Calculated properties

compound & space group & system & functional & remark & result & observed \\
\hline
sodium metasilicate & Cmc2₁ & +2.4% biaxial strain in the (010) plane & GLLB-SC & - & theoretical minimum direct band gap 8.099 eV & - \\
Ge & Ia-3 & - & DFT (PBEsol) & - & K_0 66 GPa & Ge (diamond, Fd-3m): bulk modulus 77.8 GPa (single crystal, from stiffness constants) \\
Fe2PtNi & P4mm & +2% uniaxial strain along [001] & DFT (PBEsol) & - & volume 12 Å³/atom & - \\
TiSeTe & - & sheet & DFT-LDA & doubtful: the gap is so narrow that the bands may be crossed or inverted & theoretical minimum direct band gap 0.115 eV & - \\
SnRb₂O₂ & P2₁2₁2₁ & -0.5% biaxial strain in the (001) plane & DFT (PBE) & - & strain-induced change in total energy 0.198 meV/atom; mean in-plane stress σ_∥ (positive = tensile) -0.225 GPa & - \\
AlB₃P₄ & P4̄3m & +1.5% uniaxial strain along [111] & DFT (PBE) & - & effective mass of electrons 0.38 m₀ & - \\
BeZn3O4 & P3m1 & - & DFT (PBE) & doubtful: it includes the strain energy of another functional's geometry & formation energy from the elements -1.7 eV/atom & - \\
SnSSe & - & sheet & HSEsol & doubtful & valence band maximum below the vacuum level 6.4 eV & - \\
Ni₂AsSb & P6̄m2 & at 2 GPa & PBE+D2 & - & density of states within about 0.2 eV of the Fermi energy 0.500 states/eV per atom; mean magnitude of the group velocity on the Fermi surface 5.994 10⁵ m/s & - \\
yttrium phosphide & Fm3̄m & - & revPBE & - & density of states within about 0.2 eV of the Fermi energy 0.106 states/eV per atom & - \\
Sc2Y2Al3N7 & Cm & - & WC & - & theoretical bandgap 0.9 eV & - \\
InSbTeSe & Ima2 & on the lattice of InGaTeSe & r2SCAN meta-GGA & - & density of states within about 0.2 eV of the Fermi energy 0.409 states/eV per atom & - \\
AlGa₂In₂N₅ & C222₁ & +1% uniaxial strain along [010], other dimensions held & DFT (PBE) & - & directionally averaged hole effective mass (harmonic mean) 0.252 m₀; strain-induced change in total energy 0.799 meV/atom; tension-positive uniaxial stress 2.152 GPa & - \\
zinc blende gallium nitride & - & - & PBEsol0 & - & theoretical minimum direct band gap 3.271 eV & band gap 3.3 eV (zincblende, 0 K) \\
Al₃ScO₆ & R3 & - & DFT (PBEsol) & doubtful & directionally averaged hole effective mass (harmonic mean) 1.017 m₀ & - \\
BaSrZr2O6 & Amm2 & +1% biaxial strain in the (001) plane & HSE06@PBE & - & theoretical minimum direct band gap 5.371 eV & - \\
FeAu & R3̄m & on the lattice of NiFe & DFT (PBEsol) & - & magnetic moment per atom 1.1 μ_B/atom & - \\
TaSiC₂ & P3m1 & - & PET-MAD-S 1.6 (machine-learned potential) & without LO-TO splitting & highest Γ-point phonon frequency 836 cm⁻¹ & - \\
ZnHgMgTe₃ & C222 & - & SevenNet-l3i5+D3(BJ) (machine-learned potential) & - & G_Hill 13.41 GPa; VRH Young's modulus 36.30 GPa; maximum phonon frequency at Γ (simulation cell) 260.2 cm⁻¹; total energy with respect to the Imm2-ordered phase 0.927 meV/atom & - \\
Mg3ZnO4 & P3m1 & -1.5% biaxial strain in the (11-20) plane & DFT (PBE) & - & effective mass of electrons 0.30 m₀ & - \\
AlLi₂Ti & Fm3̄m & - & DFT (PBEsol) & - & density of states within about 0.2 eV of the Fermi energy 0.576 states/eV per atom; mean magnitude of the group velocity on the Fermi surface 3.346 10⁵ m/s; G_Hill 49.50 GPa; VRH Young's modulus 117.3 GPa; second-order elastic constant C11 96.02 GPa; second-order elastic constant C12 45.02 GPa & - \\
NbTaO₅ & I4mm & - & DFT (PBE) & - & volume 19 Å³/atom & - \\
CSi₃ & P3m1 & - & DFT (PBE) & without LO-TO splitting & highest Γ-point phonon frequency 696 cm⁻¹ & - \\
GaCuSSe & Cc & +2.4% biaxial strain in the (100) plane & DFT (PBE) & - & cell parameter a 7.821 Å; b lattice parameter 8.026 Å; lattice constant c 6.884 Å; ρ 4.662 g cm⁻³; average nearest-neighbor distance 2.372 Å; minimum first-shell coordination distance d_min of Se 2.462 Å & - \\
NbWS4 & P-6m2 & +1.5% biaxial strain in the (0001) plane & GFN1-xTB (tight binding) & - & volume 17 Å³/atom & - \\
Cd2ZnF6 & Immm & at 6 GPa & DFT (PBEsol) & doubtful & directionally averaged hole effective mass (harmonic mean) 3.349 m₀ & - \\
CuNiO4 & - & sheet, +3% biaxial strain in its plane & DFT-LDA & - & magnetic moment per atom 0.0 μ_B/atom & - \\
Mo₂S₃Se & P3̄m1 & +3% shear strain between [1-100] and [11-20] & GFN1-xTB (tight binding) & - & effective mass of electrons 0.96 m₀ & - \\
Zr₂Hf₂C₃N & R3̄m & -1% biaxial strain in the (0001) plane & PET-OMat-S (machine-learned potential) & - & strain-induced change in total energy 3.994 meV/atom; mean in-plane stress σ_∥ (positive = tensile) -5.169 GPa & - \\
Na₂GeO₂ & P2₁2₁2₁ & - & DFT (PBEsol) & - & shear sound speed (polycrystalline) 2.868 km s⁻¹; Debye temperature from elastic constants 385.3 K & - \\
PbCsI₂Br & Pmmm & started as P21/m & WC & doubtful: it includes the strain energy of another functional's geometry & relative energy E_rel (reference: Pmmm structure) -0.23 meV/atom & - \\
Ni₂BaAsSb & I4mm & - & DFT (PBE) & without LO-TO splitting & highest Γ-point phonon frequency 245 cm⁻¹ & - \\